[PBEsol] trigonal Pb2CSn in P3m1 (remark: doubtful: it includes the strain energy of another functional's geometry): formation energy from the elements = 0.8 eV atom⁻¹
[PBE+D3(BJ)] trigonal WNbSeSTe2 in P3m1, 2/2 superlattice: formation energy from the elements = -0.5 eV atom⁻¹
[PBEsol] monoclinic PbSnCSi in Pm, 2/2 superlattice: formation energy from the elements = 0.9 eV atom⁻¹
[PBE] cubic CoRhMn2 in Fm-3m (remark: doubtful: it includes the strain energy of another functional's geometry): formation energy from the elements = 0.0 eV atom⁻¹
[PBEsol] HgAs2 in I4122: formation energy from the elements = 0.1 eV atom⁻¹
[SevenNet-l3i5 (machine-learned potential)] TaNbC2 in P-6m2: formation energy from the elements = -0.2 eV atom⁻¹
[PBEsol] hexagonal GaAlIn2O6 in P-6m2, 1/1 superlattice: formation energy from the elements = -2.1 eV atom⁻¹
[PBE] tetragonal PtCo in P4/mmm, 3/3 superlattice: formation energy from the elements = 0.0 eV atom⁻¹
[PBE] orthorhombic AlInAsP in Pmm2: formation energy from the elements = -0.4 eV atom⁻¹
[LDA] tetragonal AlGaNi2 in P4/mmm (remark: doubtful: it includes the strain energy of another functional's geometry): formation energy from the elements = -0.5 eV atom⁻¹
[PBEsol] hP12-tungsten diboride: formation energy from the elements = -0.4 eV atom⁻¹
[PET-OMat-S+D3(BJ) (machine-learned potential)] WSTe, 2D sheet: formation energy from the elements = -0.3 eV atom⁻¹